Calculated properties

## ordered WSe1.5Te0.5 (space group P-3m1), sheared by +3.6% between the [1-100] and [11-20] axes
rVV10 results
nearest-neighbor distance averaged over all atoms: 2.597 Å
min. Se–1NN distance: 2.566 Å
maximum first-shell bond length around selenium: 2.600 Å

## kesterite Cu2ZnSnSe4 (space group I-4), ε = -2.25% along [001], all other strain components zero
PBE results
nearest-neighbor distance averaged over all atoms: 2.450 Å
min. Sn–1NN distance: 2.605 Å
maximum first-shell bond length around tin: 2.605 Å

## Cu3Fe3SSe5 (space group P3m1), +3% biaxial strain in the (0001) plane, other dimensions held
rev-vdW-DF2 results
nearest-neighbor distance averaged over all atoms: 2.366 Å
min. Se–1NN distance: 2.371 Å
maximum first-shell bond length around selenium: 2.557 Å

## ordered Si0.25Ge1.75Mo (space group Pm), (001) plane strained biaxially by +1%, remaining dimensions unchanged
PBEsol results
nearest-neighbor distance averaged over all atoms: 2.580 Å
min. Si–1NN distance: 2.503 Å
maximum first-shell bond length around silicon: 2.676 Å

## wurtzite CdS (space group P6_3mc), sheared by +2.25% between the [0001] and [1-100] axes
PBEsol results
nearest-neighbor distance averaged over all atoms: 2.520 Å
min. S–1NN distance: 2.520 Å
maximum first-shell bond length around sulfur: 2.527 Å

## Ga3Sb2As (space group P3m1), +1.5% biaxial strain in the (0001) plane, other dimensions held
PBEsol results
nearest-neighbor distance averaged over all atoms: 2.577 Å
min. As–1NN distance: 2.479 Å
maximum first-shell bond length around arsenic: 2.583 Å

## Co2RuAl (space group Fm-3m), lattice fixed to that of Co2FeAl
PBEsol results
nearest-neighbor distance averaged over all atoms: 2.435 Å
average distance from the Ru site to its 8 nearest neighbors: 2.435 Å

## Ta2V3Si (space group P6_3/mmc), (0001) plane strained biaxially by +4.5%, remaining dimensions unchanged
r2SCAN results
nearest-neighbor distance averaged over all atoms: 2.664 Å
min. Ta–1NN distance: 2.960 Å
maximum first-shell bond length around tantalum: 3.179 Å

## Mn2AuAl (space group P4/mmm), lattice fixed to that of Mn2AuZn
PBEsol results
nearest-neighbor distance averaged over all atoms: 2.662 Å
average distance from the Al site to its 14 nearest neighbors: 2.836 Å

## LaNi5 (space group P6/mmm), lattice fixed to that of LaZn5
PBEsol results
nearest-neighbor distance averaged over all atoms: 2.688 Å
Ni-site bond distance averaged over the first neighbor shell: 2.632 Å

## GeInGa3Te7 (space group P3m1), lattice fixed to that of GeBiGa3Te7
r2SCAN+rVV10 results
nearest-neighbor distance averaged over all atoms: 2.818 Å
average distance from the In site to its 6 nearest neighbors: 2.974 Å

## SrCdO2 (space group P4/mmm), lattice fixed to that of SrCaO2
PBEsol results
nearest-neighbor distance averaged over all atoms: 2.485 Å
average distance from the Cd site to its 6 nearest neighbors: 2.487 Å

## PtCu5 (space group P2/m), lattice fixed to that of PtNi5
PBE results
nearest-neighbor distance averaged over all atoms: 2.506 Å
average distance from the Cu site to its 12 nearest neighbors: 2.556 Å

## CsTiICl2 (space group P4/mmm), ε = -2.25% along [100], all other strain components zero
PBEsol results
nearest-neighbor distance averaged over all atoms: 2.776 Å
min. Ti–1NN distance: 2.478 Å
maximum first-shell bond length around titanium: 2.843 Å

## CrSb2 (space group Fdd2), (010) plane strained biaxially by +3%, remaining dimensions unchanged
PBE results
nearest-neighbor distance averaged over all atoms: 2.756 Å
min. Sb–1NN distance: 2.756 Å
maximum first-shell bond length around antimony: 2.937 Å

## tetragonal BaTiO3, (001) plane strained biaxially by -3.6%, remaining dimensions unchanged
PBE results
nearest-neighbor distance averaged over all atoms: 2.053 Å
min. O–1NN distance: 1.828 Å
maximum first-shell bond length around oxygen: 1.938 Å